Calculated properties

compound & space group & system & method & residual resistivity [μΩ cm] & residual resistivity per defect concentration [μΩ cm per % of sites] \\
\hline
ruthenium (Ru) & P6₃/mmc & zirconium atoms randomly occupying ruthenium lattice sites, N_defects/N_sites = 3.1/100, static ions, directional average & PBEsol + Kubo-Greenwood & 13.1 & 4.2 \\